Q: What does PBEsol+D3 give for the (110) surface of zinc-blende mercury selenide (t_film = 4.3 Å)?
A: The calculated smallest direct gap is 1.302 eV.
In experiments on bulk HgSe (F-43m), the band gap is 0.0 eV (zero-gap material).

Q: What does LDA give for MgGeO2 in Pnma?
A: The calculated band gap is 1.14 eV.

Q: What does MACE-MPA-0 (machine-learned potential) give for a neutral Se vacancy (site 1 of 4) in HfSSe in P3m1 (36-atom cell, from the pure elements) (remark: doubtful: it includes the strain energy of another functional's geometry)?
A: The formation energy E_f is 2.61 eV.

Task: estimate the PBEsol result for the (112̄0) surface of WSiC₂ in R3m, no. 160 (t_film = 7.7 Å).
Answer: WF 4.69 eV